With DFT (PBEsol), we obtain for Mn at the Σ7 (321) symmetric tilt boundary with a [$\bar{1}$11] tilt axis in fcc iridium (taking the place of iridium atoms, 1.21 solute atoms per square nanometre) a Mn solute magnetic moment of 2.75 μ_B.